Computed values

## amorphous InGaZnO$_4$, O atom (bonded to 3 In and 1 Ga; 2.68 Å from the defect) at an O vacancy holding one H (charge -1; as H on metal; the missing O was bonded to 1 In and 3 Ga; nearest metals Ga at 2.0 Å, Ga at 2.2 Å, Ga at 2.5 Å, In at 2.5 Å and In at 2.9 Å)
HSE06 on r2SCAN geometries results
remark: such values missed their lab check; a learned potential made the glass; metals trap two of the electrons, and in HSE06 such forms are almost never as stable as charge +1
quadrupole coupling C_Q of ¹⁷O: 2.55 MHz